DFT results

CsRbAu2F8 in Imm2 by r2SCAN+D3(BJ)-ATM (remark: doubtful: the cell and its end members may not have kept one structure) => alloy formation enthalpy from the Immm parent compounds CsAuF4 and RbAuF4 3.785 meV atom⁻¹